We ran r²SCAN+rVV10 on B-site Ge (GeB) in h-boron nitride and found that its d$_{min}$(Ge–N), q = +1 is 1.74 Å, its magnitude of the Ge displacement from its lattice site for defect charge +1 is 0.93 Å, its d$_{min}$(Ge–N), q = 0 is 1.80 Å, its magnitude of the Ge displacement from its lattice site for defect charge 0 is 0.76 Å, its d$_{min}$(Ge–N), q = -1 is 1.89 Å and its magnitude of the Ge displacement from its lattice site for defect charge -1 is 0.79 Å.